1. BaMg2Bi2 (space group P-3m1): HSE06 calculated bandgap 1.12 eV